barium interstitial in amorphous Si₃N₄, charge q = 0, average of all cells by r2SCAN (remark: a learned potential made the glass; the guest binds to a flaw of the glass in some cells) => Bader charge of barium (Ba) at the beginning of the diffusion hop 1.50 e, initial-state total magnetic moment for migration 0 μ_B, nearest-neighbour distance of Ba in the initial state of migration 2.56 Å, strain energy of the amorphous host at the initial state of the hop 4.98 eV